1. AuCo₂Mn in Pmm2: r²SCAN density of states within about 0.2 eV of the Fermi level 0.831 states/eV per atom, mean Fermi velocity 2.645 10⁵ m/s, spin polarisation near the Fermi level -63.67 %, largest spin moment on one atom 3.746 μB